- AuLa2Rh (No. 38): r2SCAN meta-GGA lanthanum 5d occupation number per atom 2.2, centroid of the occupied La 5d PDOS (EF = 0) -2.26 eV, lanthanum 4f occupation number per atom 0.2, centroid of the occupied La 4f PDOS (EF = 0) -2.16 eV, rhodium 4d occupation number per atom 8.4, centroid of the occupied Rh 4d PDOS (EF = 0) -2.35 eV
- F6FeIn (No. 148): r2SCAN+U band gap pressure coefficient 16.4 meV/GPa, calculated band gap volume deformation potential -0.30 eV, calculated hydrostatic deformation potential of the lowest direct gap (dE/d ln V) -0.43 eV, d(log moment)/d(log volume) -0.01, bulk modulus 18.5 GPa
- B3Ba3ClO9Pb2 (No. 20): r2SCAN shifted to the HSE06 gap + SOC direct-transition absorption onset at α = 1 × 10⁴ cm⁻¹ 4.20 eV, calculated optical absorption onset relative to Eg 0.30 eV, direct-transition absorption onset at α = 10 × 10⁴ cm⁻¹ 4.61 eV, direct-transition absorption coefficient α(589 nm) 0.00 per μm, theoretical maximum power conversion efficiency of a 0.5 μm thick solar cell from direct absorption 0.0 %
- Al2Cu2Pt2ScTi (No. 115): r2SCAN meta-GGA copper 3d occupation number per atom 9.7, centroid of the occupied Cu 3d PDOS (EF = 0) -3.36 eV, aluminum 3p occupation number per atom 2.7, centroid of the occupied Al 3p PDOS (EF = 0) -3.57 eV
- Cu3Sr2Zn (No. 69): r2SCAN meta-GGA reflectance at 450 nm 52 %, reflectance at 550 nm 61 %, reflectance at 633 nm 62 %, reflectance at 650 nm 61 %
- CaZr2Zn6 (P6/mmm): r2SCAN meta-GGA mean atoms-in-molecules (AIM) charge on Ca 1.31 e, mean atoms-in-molecules (AIM) charge on Zr 1.35 e, mean atoms-in-molecules (AIM) charge on Zn -0.67 e
- Ga4V3 (No. 129): r2SCAN meta-GGA ΔEf -0.26 eV atom⁻¹
- GeS3Sn (No. 14): r2SCAN+rVV10 stiffness coefficient c11 24.5 GPa, stiffness coefficient c12 5.9 GPa, stiffness coefficient c13 14.6 GPa, stiffness coefficient c22 23.4 GPa, stiffness coefficient c23 22.9 GPa, stiffness coefficient c33 78.3 GPa
- BaCl6Mo (No. 148): r2SCAN+U+rVV10 net magnetization 0.10 T
- Ga4InNi (No. 11): r2SCAN meta-GGA mean atoms-in-molecules (AIM) charge on Ni -0.60 e, mean atoms-in-molecules (AIM) charge on In 0.38 e, mean atoms-in-molecules (AIM) charge on Ga 0.06 e
- In4MgSc3 (No. 139): r2SCAN meta-GGA (ρλ)_max (worst transport axis) 22.8 ×10⁻¹⁶ Ω m², current spin polarisation P -17 %
- HfZrMoCu (F-43m): r2SCAN meta-GGA (remark: metallic, and in good metals electrons carry most of the heat) electronic contribution to the thermal conductivity at 300 K (Wiedemann–Franz law) 39 W/(m K), ratio of bulk to shear moduli (K/G) 2.50, longitudinal elastic wave velocity (vl) 4.77 km/s, S-wave velocity VS 2.43 km/s, average sound velocity 2.73 km/s, θD 312 K, minimum lattice thermal conductivity κ_min 0.79 W/(m K)
- KPu2O7 (Pm): r2SCAN+U V/N 18.5 Å3/atom
- ZnPdF6 (R-3): r2SCAN meta-GGA in-plane electron effective mass m*ab 4.8 m_0, electron effective mass me* along the c direction 2.3 m_0
- AgCdRhCl6 (P-31c): r2SCAN shifted to the HSE06 gap index of refraction at 589 nm for light polarized perpendicular to the c-axis 2.23, refractive index along the c axis at 589 nm 2.24
- Au6Rb4S5 (No. 190): r2SCAN+rVV10 shifted to the HSE06 gap index of refraction at 589 nm for light polarized perpendicular to the c-axis 2.37, refractive index along the c axis at 589 nm 2.52